First-principles data

r2SCAN+U run on BaV4O9 (space group P2/c), (10-1) slab, terminated by O over O finished: surface relaxation Δz of the outer O atoms (relative to the slab center, outward positive) = -0.05 Å
r2SCAN+rVV10 run on InAsS (space group P21/m), (001) surface, ending in S over In finished: surface relaxation Δz of the outer S atoms (relative to the slab center, outward positive) = 0.52 Å
r2SCAN meta-GGA run on anhydrite (calcium sulphate) (space group Cmcm), (100) slab, terminated by O over CaSO2 finished: surface relaxation Δz of the outer O atoms (relative to the slab center, outward positive) = -0.04 Å
r2SCAN meta-GGA run on Mg5In6Sn (space group Immm), (123) slab, terminated by Mg5In6Sn over Mg5In6Sn finished: surface relaxation Δz of the outer Sn atoms (relative to the slab center, outward positive) = 0.04 Å
r2SCAN meta-GGA run on Sr2Sb2O5 (space group Pnma), (100) slab, terminated by O over 2 Sb finished: surface relaxation Δz of the outer O atoms (relative to the slab center, outward positive) = -0.21 Å
r2SCAN meta-GGA run on TaH (tantalum monohydride) (space group Cccm), (110) slab, terminated by half a layer of Ta over TaH2 finished: surface relaxation Δz of the outer Ta atoms (relative to the slab center, outward positive) = -0.27 Å
r2SCAN+U run on VSiO(PO4)2 (space group P4/ncc), (100) slab, terminated by half a layer of O over P, half a layer of O, O, O, VSiO, O, O, 2 O, P, P, 2 O and O finished: surface relaxation Δz of the outer O atoms (relative to the slab center, outward positive) = 0.03 Å
r2SCAN meta-GGA run on Ba2SrO3 (space group Fddd), (103) slab, terminated by Ba2SrO3 over Ba2SrO3 finished: surface relaxation Δz of the outer O atoms (relative to the slab center, outward positive) = -0.14 Å, surface relaxation Δz of the outer Ba atoms (relative to the slab center, outward positive) = 0.04 Å, surface relaxation Δz of the outer Sr atoms (relative to the slab center, outward positive) = -0.14 Å
r2SCAN meta-GGA run on TbRuB2 (space group Pnma), (100) slab, terminated by Ru over 2 B finished: surface relaxation Δz of the outer Ru atoms (relative to the slab center, outward positive) = -0.20 Å
r2SCAN meta-GGA run on Hf4NbC5 (space group R-3m), (10-110) slab, terminated by Hf4NbC5 over Hf4NbC5 finished: surface relaxation Δz of the outer Hf atoms (relative to the slab center, outward positive) = -0.07 Å, surface relaxation Δz of the outer Nb atoms (relative to the slab center, outward positive) = -0.23 Å
r2SCAN+rVV10 run on BiSbS3 (space group Pnma), (101) surface, ending in S over S finished: surface relaxation Δz of the outer S atoms (relative to the slab center, outward positive) = -0.88 Å
r2SCAN meta-GGA run on Zr5NiSb3 (space group P63/mcm), (10-10) surface, ending in Sb over Zr finished: surface relaxation Δz of the outer Sb atoms (relative to the slab center, outward positive) = 0.11 Å
r2SCAN meta-GGA run on LaMnOSe2 (space group C2/m), (101) surface, ending in O over Se finished: surface relaxation Δz of the outer O atoms (relative to the slab center, outward positive) = -0.39 Å
r2SCAN meta-GGA run on Ca3GeN3 (space group R-3), (01-12) slab, terminated by Ca over N finished: surface relaxation Δz of the outer Ca atoms (relative to the slab center, outward positive) = -0.13 Å
r2SCAN meta-GGA run on Zr3Ru4Sb (space group R-3m), (0001) surface, ending in half a plane of Sb over Ru finished: surface relaxation Δz of the outer Sb atoms (relative to the slab center, outward positive) = -0.15 Å
r2SCAN meta-GGA run on LaBO3 (space group Pnma), (100) surface, ending in BO3 over 2 La finished: surface relaxation Δz of the outer B atoms (relative to the slab center, outward positive) = -0.12 Å
r2SCAN meta-GGA run on Sc3ZrN4 (space group Cmmm), (110) slab, terminated by half a layer of Sc over 2 N finished: surface relaxation Δz of the outer Sc atoms (relative to the slab center, outward positive) = -0.22 Å
r2SCAN meta-GGA run on zircon-type lutetium orthovanadate, (110) slab, terminated by 2 O over LuV finished: surface relaxation Δz of the outer O atoms (relative to the slab center, outward positive) = 0.04 Å
r2SCAN meta-GGA run on LaAlH6 (space group R-3m), (01-12) surface, ending in H over 2 H finished: surface relaxation Δz of the outer H atoms (relative to the slab center, outward positive) = -0.06 Å
r2SCAN+rVV10 run on Sb2SeS2 (space group Pnma), (010) slab, terminated by Sb2SeS2 over Sb2SeS2 finished: surface relaxation Δz of the outer Se atoms (relative to the slab center, outward positive) = 0.11 Å
r2SCAN+U run on Ni3Sb4O6F6 (space group I-43m), (100) surface, ending in half a plane of O2F2 over 2 Sb finished: surface relaxation Δz of the outer F atoms (relative to the slab center, outward positive) = -0.14 Å, surface relaxation Δz of the outer O atoms (relative to the slab center, outward positive) = 0.03 Å
r2SCAN meta-GGA run on SrNb2O6 (strontium metaniobate) (space group C2/m), (010) slab, terminated by SrNb2O6 over SrNb2O6 finished: surface relaxation Δz of the outer Nb atoms (relative to the slab center, outward positive) = -0.11 Å, surface relaxation Δz of the outer Sr atoms (relative to the slab center, outward positive) = -0.09 Å
r2SCAN meta-GGA run on V3Te (space group Pm-3n), (111) slab, terminated by half a layer of V over Te finished: surface relaxation Δz of the outer V atoms (relative to the slab center, outward positive) = -0.23 Å
r2SCAN+rVV10 run on La2PdAs2 (space group P63/mmc), (10-10) surface, ending in As (out of La2As) over 2 La (out of La2As) and Pd2As2 finished: surface relaxation Δz of the outer As atoms (relative to the slab center, outward positive) = -0.18 Å